gas-phase reaction Ru(EtCp)2 + HF → Ru(EtCp)F + EtCpH by ωB97M-V//PBE0-D3(BJ) (remark: not checked against measurements; the saddle lies below the separated products; the barrier from the reactants' complex may be much higher) -> activation enthalpy at 298 K (one step, from separated reactants) 174.9 kJ/mol, Gibbs energy of activation at 298 K and 1 bar (one step, from separated reactants) 211 kJ/mol, Gibbs energy of activation at 500 K and 1 bar (one step, from separated reactants) 238 kJ/mol, Gibbs energy of activation at 700 K and 1 bar (one step, from separated reactants) 265 kJ/mol
gas-phase reaction AsH2(CF3) → AsH + CHF3 by r²SCAN-D4//PBE0-D3(BJ) (remark: not checked against measurements; the products need a change of spin) -> activation enthalpy at 298 K (one step) 246.6 kJ/mol
gas-phase reaction GeMe3(nPr) → GeHMe3 + propene by CCSD(T)//PBE0-D3(BJ) (remark: not checked against measurements) -> activation enthalpy at 298 K (one step) 380.2 kJ/mol
homogeneous gas-phase protolytic reaction between Ir(CH2CHCH2)(CO)3 and N2H4 producing Ir(NH2NH)(CO)3 and CH3CHCH2 by PBE0-D3(BJ)//ωB97X-D3(BJ) (remark: the same calculation in ωB97M-V missed its lab check on activation energies) -> activation enthalpy at 298 K (from separated reactants, singlet path) 49.8 kJ/mol
the gas-phase reaction SiH2(NMe2)2 → SiH3(NMe2) + MeN=CH2 by PBE0-D3(BJ) (remark: not checked against measurements) -> activation enthalpy at 298 K (one step) 282.3 kJ/mol, activation entropy at 298 K and 1 bar (one step) -10 J/(mol K)
gas-phase reaction HfI4 + Si(OOH)(OSiH3)3 → Hf(OOSi(OSiH3)3)I3 + HI, second reactant: a molecular model of a hydroperoxide; surface modeled: silica by PBE0-D3(BJ)//ωB97X-D3(BJ) (remark: not checked against measurements; another of the model's groups binds in the highest saddle, which may lie too low) -> activation enthalpy at 298 K (from separated reactants, singlet path) -26.7 kJ/mol
gas-phase reaction AlH3 → AlH + H2 by ωB97M(2)//PBE0-D3(BJ) (remark: not checked against measurements) -> activation enthalpy at 298 K (one step) 282.0 kJ/mol
gas-phase reaction Al(Me-amd)(CH3)2 → AlH(CH3)2 + CH3NC(CH3)NCH2, Me-amd: N,N'-dimethylacetamidinate by rev-vdW-DF2//ωB97M-V (remark: the same calculation in ωB97M-V missed its lab check on main-group barriers; the saddle lies below the separated products; a bond opens before this saddle, over an unknown barrier) -> activation enthalpy at 298 K (one step) 178.2 kJ/mol